Sc2AsSb in P4/mmm; AM05; electronic density of states near the Fermi level (within about 0.2 eV): 0.149 states/eV per atom; relative energy E_rel (reference: P63/mmc structure): 58.18 meV per atom
Pt₂NiGe in Fmmm, No. 69; PET-OMat-S (machine-learned potential); formation enthalpy: -0.3 eV atom⁻¹
LiTaTe₂ in P6₃/mmc, No. 194; optB88-vdW; formation enthalpy: -0.6 eV atom⁻¹
C₂₆H₂₆Cl₂N₂S₃ in P-1, No. 2; rVV10 (remark: without LO-TO splitting); ω_max(Γ): 3130 cm-1
Sr₂La₂CuAgO₈ in Amm2, No. 38; MACE-MPA-0 (machine-learned potential); formation enthalpy: -2.2 eV atom⁻¹
NiAg₃ in P6₃/mmc, No. 194; vdW-DF2; volume: 18 Å^3/atom
ZnRhF₆ in R-3, No. 148; SevenNet-l3i5 (machine-learned potential); formation enthalpy: -1.8 eV atom⁻¹
W2Pt2AlCu in P21/m; EAM (force field); volume: 15 Å^3/atom
YAu₄Cu₂ in I4/mmm, No. 139; DFT-r2SCAN; formation enthalpy: -0.4 eV atom⁻¹
Br3F in Cmc21, at 4 GPa; HSE06+D3; theoretical lowest direct bandgap: 2.890 eV; reciprocal of the direction-averaged inverse hole effective mass: 1.525 m_0
CaPdAlGe in R3m; PET-MAD-S 1.6 (machine-learned potential); volume: 21 Å^3/atom
In₂Ga₅As₇ in R3m, No. 160; DFT-PBEsol; formation enthalpy: -0.3 eV atom⁻¹
Ni3CuAl2 in P3m1, +1.2% biaxial strain in the (11-20) plane; DFT-r2SCAN; volume: 12 Å^3/atom
Mg7Sn in Fm-3m, +2% biaxial strain in the (001) plane; PET-MAD-S 1.6 (machine-learned potential); strain energy per atom: 2.814 meV per atom; half-trace of the in-plane stress tensor (compression negative): 0.915 GPa
MoCo₄Al₅ in P4/mmm, No. 123, (001) plane strained biaxially by -2.4%; DFT-r2SCAN; cell parameter a: 2.752 Å; c lattice constant: 15.70 Å; ρ_calc: 6.516 g/cc; average distance from each atom to its closest neighbor: 2.461 Å; shortest bond length from Co to its first coordination sphere: 2.423 Å; first-shell Co bond distance (max.): 2.433 Å
CsICl₆ in R-3, No. 148, -4.5% (0001) biaxial strain, out-of-plane dimension fixed; PBEsol+D3(BJ); strain energy per atom: 20.68 meV per atom; half-trace of the in-plane stress tensor (compression negative): -3.208 GPa
MnCo₃Pt₂Ni₂ in P-4m2, No. 115; DFT-HSE06 (remark: doubtful: it includes the strain energy of another functional's geometry); formation enthalpy: -0.3 eV atom⁻¹
UPtSb in P6₃/mmc, No. 194; DFT (LDA); spin polarization around the Fermi energy: 29.07 %; largest local spin magnetic moment μ_spin: 1.651 μB
MgSn₃PbSe₅ in Cm, No. 8; DFT-PBEsol; volume: 26 Å^3/atom
NaPbLaBr₆ in P3, No. 143; PET-MAD-S 1.6 (machine-learned potential); volume: 29 Å^3/atom
Pb₃CdSe₄ in Amm2, No. 38, 2 GPa; r2SCAN+rVV10 (remark: doubtful); imaginary part of the refractive index at 589 nm: 1.678
Hg₂Zn₃SSe₄ in R3m, No. 160; DFT-r2SCAN; volume: 25 Å^3/atom
Sr2Ca3Ni2 in C2/m; DFT-r2SCAN; ρ_calc: 3.090 g/cc; average distance from each atom to its closest neighbor: 2.954 Å; cell parameter a: 12.93 Å; b: 4.061 Å; c lattice constant: 9.344 Å; β angle of the conventional unit cell: 115.2 °
hexagonal K₃Bi in P6₃/mmc, No. 194; PET-OMAD-S+D3(BJ) (machine-learned potential) (remark: without LO-TO splitting); ω_max(Γ): 138 cm-1